At the DFT (PBEsol) level, the band of the bend of OH bonded to Si (the higher in wavenumber of 2 such; one mode per cell) at the reacting site before the step Al-O-H* + Hf(NMe2)4 → Al-O-Hf(NMe2)3* + HNMe2 (earlier: AlMe3 monomer binds at O-H and loses Me as CH4, then H2O replaces the grafted group's Me with OH, releasing CH4 (twice)) on α-cristobalite SiO2(101) slab bearing 4.9 single silanols (≡Si-OH) per square nanometer of surface (A_cell = 1.6 nm²) (remark: such values missed their lab check in r2SCAN+rVV10) shows a vibrational frequency in the harmonic approximation of 1098 cm-1.
According to LAK ΔSCF on r²SCAN geometries, an In atom (neighbours O at 2.09, 2.14, 2.17, 2.20 and 2.36 Å; H at 1.95 Å; nearest metal Ga at 3.06 Å; 1.95 Å from the defect) at an O vacancy holding one H (charge +1; as H on metal; the missing O was bonded to 4 In; nearest metals In at 2.2 Å, In at 2.2 Å, In at 2.5 Å, In at 2.6 Å and Ga at 3.6 Å) in amorphous oxide of In and Ga in the atomic ratio 2:1 (remark: not checked against measurements; a learned potential made the glass; without the cell's charged background, about 0.2 eV higher per unit of positive charge) has an In 3d BE shift vs. mean In BE of the defect-free film of 0.22 eV.
According to LAK on r²SCAN geometries, wz-CdS (P6_3mc) with 1.39% Cl substitution on the S sublattice, 2.8×10²⁰ cm⁻³ (ordered neutral dopants, r2SCAN+rVV10 lattice parameters of the pristine host, spin-orbit coupling neglected) (remark: the same calculation in HSE06 missed its lab check) has a computed band-gap change ΔEg for jellium electron doping of the pure host to the same carrier concentration of 0.000 eV, a blue shift of the absorption edge of the undoped host at the same electron concentration in jellium of 0.715 eV, an optical mass of the pristine host at the same free-electron density with compensating jellium of 0.317 m₀ and a bare plasma frequency ωp of the dopant-free host with equally many electrons in jellium of 1.10 eV.
According to DFT (PBEsol), Cl in an interstitial position in c-BN (charge state +1) (remark: from a small supercell, whose images affect the defect strongly; rough, as an atom is too loosely held to be harmonic; rough, as its distortion may be an artifact of one k-point) has a bond-stretching force constant k between Cl and its nearest B neighbor of 41.1 eV/Å², a bond-stretching force constant k between Cl and its nearest N neighbor of 18.5 eV/Å² and a Cl–N stretching force constant for the 2nd nearest N atom of 13.9 eV/Å².
According to PBE0-D3(BJ)//ωB97X-D3(BJ), gaseous Co(EtCp)F (name: (ethylcyclopentadienyl)fluorocobalt) (remark: not checked against measurements) has an IE_v of 8.30 eV, a vertical electron affinity of 1.01 eV, an EA_adiab of 1.14 eV and a vertical electron detachment energy of the anion of 1.19 eV.
At the TASK level, a near-interface O vacancy at the nitrided SiO2/Si(001) interface (d = 1.1 Å from interface 1 into a-SiO2, local coordination 2 × Si) (remark: one site in one model; shallow levels aren't counted) shows a single stable charge state over the full range of EF in the Si gap of 0.00 e.
According to PBEsol ΔSCF on HSE06 geometries, a Si atom (bonded to 3 O at 1.63 to 1.67 Å and 1 Si at 2.48 Å; 1.3 Å from the defect's centre; 5.3 Å into the amorphous SiO2 from the other interface) at an O vacancy (charge 0; 5.1 Å into the amorphous SiO2 from the interface) in a stack of SiO2 over Si3N4 (remark: atoms' shifts narrowly missed their lab check; one small model of the interface; the frozen core made Si's shifts 12% too large in test molecules; includes this model's interface dipole) has an EB − ⟨EB⟩ for Si 2p (average taken inside the amorphous Si3N4 without the defect) of 1.06 eV, an initial-state Si 2p CLS vs. the mean line of the defect-free a-Si3N4 interior of 0.60 eV and a screening contribution to the Si 2p binding-energy shift with respect to the average inside the a-Si3N4 without the defect of 0.46 eV.
At the r2SCAN meta-GGA level, an O atom (bonded to 2 In and 2 Zn; 3.35 Å from the defect) at an O vacancy holding one H (charge -1; as H on metal; the missing O was bonded to 2 In and 2 Zn; nearest metals In at 1.7 Å, In at 2.0 Å, Zn at 2.3 Å, Zn at 2.9 Å and Ga at 3.6 Å) in amorphous 5:1:3 indium-gallium-zinc oxide (remark: not checked against measurements; a learned potential made the glass; it may ionize in a larger cell; metals trap two of the electrons, and in HSE06 such forms are almost never as stable as charge +1; without the cell's charged background, about 0.2 eV higher per unit of positive charge; with the core hole its sign may differ) shows an O 1s XPS binding energy shift (initial-state approximation) referenced to the mean of all O sites in the defect-free film of 0.14 eV and an initial-state oxygen 1s core-electron binding energy minus that of the same atom without the defect of -0.06 eV.
At the DFT (PBEsol) level, the C-vacancy pair (C(i)–V(Al)) in Cu3Al (Pmmn) (cell chosen so that a < b) (remark: not checked against measurements; a lower pair with a displaced host atom isn't counted; only metastable, as the same atoms are lower as a pair) shows a formation energy relative to the most stable C site in the extreme Cu-rich limit, where a native defect has zero formation energy of 1.24 eV, a formation energy relative to the most stable C site in the extreme Al-rich limit, where a native defect has zero formation energy of 1.82 eV and a ΔEf relative to the most stable C site (midpoint chemical potentials) of 1.53 eV.
At the RPBE on rescaled r²SCAN geometries level, a substrate-free layer, 0.79 nm thick, parallel to the (001) plane of W2N (I4_1/amd) (12-layer slab, W termination on both surfaces, cleavage plane 0.14 Å above the next N plane, 300 K, transport along the higher-conductance in-plane ⟨100⟩ direction) (remark: not checked against measurements) shows a width-normalized ballistic conductance at ΔEF = -0.2 eV of 8.16 G₀/nm, a width-normalized ballistic conductance at ΔEF = -0.1 eV of 8.45 G₀/nm, a width-normalized ballistic conductance at ΔEF = +0.1 eV of 7.60 G₀/nm and a width-normalized ballistic conductance at ΔEF = +0.2 eV of 7.54 G₀/nm.
According to r2SCAN meta-GGA, an N atom (bonded to 6 Ti at 2.10 to 2.12 Å; 3.0 Å from the defect's centre; 2.1 Å into the electrode from the electrode's other outer plane) at O on N's site (4.2 Å into the electrode from the electrode's outer plane) in a stack of amorphous Al2O3 between TiN(001) electrodes (remark: one small model of the interface; the stack has a lower, rebuilt form) has a topological (Bader) charge of N in the ground state of -1.85 e.
At the HISS level, an In-for-Hf substitution in HfO2 (Pca2_1) (M_tot = 0 μ_B at q = -1, M_tot = 1 μ_B at q = -2) (remark: one charge is never the lowest (negative U); the host itself traps this carrier about as well; this method missed its lab check) shows a double acceptor level (-/2-) above Ev of 6.90 eV and a double acceptor level (-/2-) below Ec of 0.07 eV.
According to r2SCAN meta-GGA, C hopping between interstitial positions in NbSi2 (P6_222) (at the top of the highest barrier on the 3D diffusion pathway, 2 Si and 1 Nb neighboring C) has a minimum C-Si distance of 1.76 angstrom, a minimum C-Nb distance of 2.06 angstrom, a C offset from the nearest ideal Si position of 1.22 angstrom and a carbon hopping distance of 1.07 angstrom.
According to HSE06+D3(BJ), an O dangling bond (backed by one Si) with added H near the interface of amorphous SiO2 on monolayer MoS2 (0.5 Å into the amorphous SiO2 from interface 1) (remark: one site in one model; a lower structure may be missing; this method missed its lab check) has a binding energy (positive if bound) relative to a free H atom, Fermi level at mid-gap of monolayer MoS2 of 4.89 eV and an atomic H binding energy (positive if bound), EF at the CBM of single-layer MoS2 of 3.83 eV.
At the r²SCAN+rVV10 level, trisilylamine adsorbed on Ge(100)-(2×1), with one Cl on each dimer atom (coverage 0.78 per nm², reacted: split into Si3NH8Cl (with Cl from the surface, unbound) and H (on Ge), 1 Si-H bond opened) (remark: not checked against measurements; other products may be lower) shows an energy change on reactive adsorption of the gas-phase molecule (negative if exothermic) of -0.87 eV.
According to RPBE, W impurity at the Σ7 (321)[-111] symmetric tilt grain boundary of face-centered cubic Cu (1 solute atom per 0.96 nm²) (remark: the same calculation in r2SCAN missed its lab check) has a minimum segregation energy over all sites, relative to a substitutional site in bulk Cu (negative if bound) of -0.34 eV.